Computed values

* ordered WS1.5Se0.5 (P-6m2), P-6m2 ordering, 20% unlike pairs: PBE+D3(BJ) energy relative to the P3m1 ordering 0.906 meV/atom